DFT results

According to r2SCAN+rVV10, Rb2Sc2TiS6 (C2/m, No. 12) has a shortest Ti–S bond length of 2.46 Å, a shortest Sc–S bond length of 2.57 Å and a shortest Rb–S bond length of 3.24 Å.
At the r2SCAN meta-GGA level, NiCu6Ga (I4/mmm) shows a nearest-neighbour Cu–Cu distance of 2.50 Å and a shortest Ni–Ga bond length of 2.50 Å.
At the r2SCAN meta-GGA level, La3Al2Sn3 (Cmcm, No. 63) shows a shortest Al–Sn bond length of 2.77 Å, a shortest La–Sn bond length of 3.31 Å and a shortest La–Al bond length of 3.33 Å.
At the r2SCAN meta-GGA level, NaSr3PdO6 (R-3c) shows a shortest Pd–O bond length of 2.00 Å, a shortest Na–O bond length of 2.38 Å and a shortest Sr–O bond length of 2.53 Å.
According to r2SCAN meta-GGA, LaMgCoGe2 (I-4m2, No. 119) has a shortest Co–Ge bond length of 2.57 Å, a nearest-neighbour Ge–Ge distance of 2.57 Å, a shortest Mg–Ge bond length of 2.57 Å and a shortest La–Ge bond length of 3.27 Å.
According to r2SCAN+rVV10, Y4CICl4 (C2/m, No. 12) has a shortest Y–C bond length of 2.39 Å, a shortest Y–Cl bond length of 2.71 Å and a shortest Y–I bond length of 3.18 Å.
At the r2SCAN meta-GGA level, Ti3MoCo2 (P4/mmm) shows a shortest Ti–Co bond length of 2.59 Å and a shortest Ti–Mo bond length of 2.67 Å.
According to r2SCAN meta-GGA, ScFe2Pd8 (C2/m, No. 12) has a shortest Fe–Pd bond length of 2.60 Å and a shortest Sc–Pd bond length of 2.70 Å.
At the r2SCAN meta-GGA level, YZrPd6 (P4/mmm, No. 123) shows a nearest-neighbour Pd–Pd distance of 2.81 Å, a shortest Zr–Pd bond length of 2.81 Å and a shortest Y–Pd bond length of 2.86 Å.
At the r2SCAN meta-GGA level, RhIrGaAl (P4mm, No. 99) shows a shortest Rh–Ga bond length of 2.58 Å, a shortest Rh–Al bond length of 2.59 Å and a shortest Ir–Al bond length of 2.60 Å.
At the r2SCAN meta-GGA level, MgVGe (P4/nmm, No. 129) shows a shortest V–Ge bond length of 2.58 Å and a shortest Mg–Ge bond length of 2.76 Å.
At the r2SCAN meta-GGA level, Gd4Ni13C4 (Cmmm, No. 65) shows a nearest-neighbour C–C distance of 1.36 Å, a shortest Ni–C bond length of 1.87 Å, a nearest-neighbour Ni–Ni distance of 2.40 Å and a shortest Gd–Ni bond length of 2.63 Å.
At the r2SCAN meta-GGA level, AgBiMo4O14 (I4) shows a shortest Mo–O bond length of 1.72 Å, a shortest Bi–O bond length of 2.42 Å and a shortest Ag–O bond length of 2.44 Å.
At the r2SCAN meta-GGA level, Pd4CuZn3 (I4/mmm, No. 139) shows a shortest Pd–Zn bond length of 2.60 Å and a shortest Pd–Cu bond length of 2.61 Å.
According to r2SCAN meta-GGA, KAmMo2O8 (C2/c, No. 15) has a shortest Mo–O bond length of 1.74 Å, a shortest Am–O bond length of 2.34 Å and a shortest K–O bond length of 2.78 Å.
According to r2SCAN meta-GGA, Fe3Te4 (R-3, No. 148) has a nearest-neighbour Fe–Fe distance of 2.48 Å and a shortest Fe–Te bond length of 2.61 Å.